A substitutional nitrogen impurity at the oxygen site in C-type Y$_{2}$O$_{3}$ (charge +2, spin 1/2, about C1 symmetry, nucleus: N with 1 O at 1.38 Å and 3 Y at 2.30 to 2.58 Å, part of the defect and with the most spin) was studied in DFT-HSE06, where its p-orbital spin population in the atom's PAW sphere equals 0.445 electrons.
Within LAK on r²SCAN geometries, an In atom (bonded to 5 O; 3.88 Å from the defect) at interstitial H (charge -1; as a hydroxyl; nearest metals Zn at 2.5 Å, In at 2.5 Å, In at 2.5 Å, In at 2.7 Å and Zn at 2.9 Å) in non-crystalline In–Ga–Zn oxide with [In]:[Ga]:[Zn] = 4:2:3 (remark: such values missed their lab check, which had only other elements; a learned potential made the glass; it may ionize in a larger cell; metals trap two of the electrons, and in HSE06 such forms are almost never as stable as charge +1) is found to have a nuclear quadrupole interaction constant C_Q(¹¹⁵In) of 217 MHz.
Within ωB97M-V//ωB97X-D3(BJ), the reactant complex of the gas-phase reaction Al(CH3CH(CH3)O)(CH3)2 + Si(OH)(NH2)3 → Al(OSi(NH2)3)(CH3)2 + CH3CH(CH3)OH (singlet; second reactant: a molecular model of a silanol on nitride; surface modeled: silicon nitride) (remark: not checked against measurements) is found to have an enthalpy change from the free reactants at 298 K of -129.8 kJ/mol.
An Al atom (bonded to 4 O at 1.72 to 1.83 Å; 1.9 Å from the defect's centre; 1.8 Å into the amorphous Al2O3 from the interface) at an O vacancy (charge +2; 0.1 Å into the amorphous In3GaZn2O8 from the interface) in a stack of a-Al$_{2}$O$_{3}$-coated a-In$_{3}$GaZn$_{2}$O$_{8}$ was studied in PBEsol ΔSCF on HSE06 geometries (remark: atoms' shifts narrowly missed their lab check; one small model of the interface; includes a wider rearrangement of the stack; atoms move off their sites; the frozen core made Al's shifts 12% off in test molecules), where its Al 2p binding energy shift with respect to the same atom without the defect equals 0.89 eV, its Al 2p initial-state shift referenced to the same atom without the defect equals 0.84 eV and its final-state (screening) contribution to the Al 2p binding energy shift relative to the same atom in the defect-free structure equals 0.05 eV.
the reaction between HF and Zn(OH)(OIn(OH)$_{2}$(H$_{2}$O))(H$_{2}$O)$_{2}$ in water yielding InF(OH)$_{2}$(H$_{2}$O) and Zn(OH)$_{2}$(H$_{2}$O)$_{2}$ (undissociated molecules at 1 mol/L in pure water, no explicit solvent) was studied in ωB97M-V/SMD//B3LYP-D4 (remark: checked against only a few measurements; the continuum hydrates HF too weakly), where its free energy of reaction ΔG$_{r}$ (T = 25 °C) equals 15.8 kJ/mol and its change in electronic energy on reaction equals 47.6 kJ/mol.
A single vacancy in Ru (No. 194) (in a larger cell of 250 sites) was studied in DFT-r2SCAN (remark: this method missed its lab check on diffusion in compounds, but not in pure metals), where its defect formation energy equals 2.75 eV.
A Zn atom (neighbours O at 1.91, 1.95 and 2.09 Å; H at 1.67 Å; nearest metal Zn at 2.91 Å; 1.67 Å from the defect) at interstitial H (charge -1; as H on metal; nearest metals Zn at 1.7 Å, In at 2.0 Å, Zn at 3.0 Å, In at 3.0 Å and Zn at 3.5 Å) in amorphous In-Ga-Zn oxide (In:Ga:Zn = 2:1:3) was studied in HSE06 on r²SCAN geometries (remark: such values missed their lab check; a learned potential made the glass; usually not the lowest form at this charge), where its nuclear quadrupole coupling constant C_Q of ⁶⁷Zn equals -20.4 MHz and its electric field gradient asymmetry parameter equals 0.44.
Within ωB97M-V/SMD//B3LYP-D4, aqueous hydrolysis of Si(OH)$_{3}$-OH at the Si–O linkage (3 further explicit waters, in pure water, associative path) (remark: this method missed its lab check; in ωB97M-V/SMD it lies below a neighboring minimum, so is no barrier from that side) is found to have a Gibbs free energy of the first transition state (Si-O bond formation) relative to the separated reactants at 25 °C of 54.7 kJ/mol, a G(TS2, 2 H transfers) − G(separated reactants) at 25 °C of 90.8 kJ/mol and a Gibbs free energy of TS3 (2 H transfers) relative to the separated reactants at 25 °C of 90.9 kJ/mol.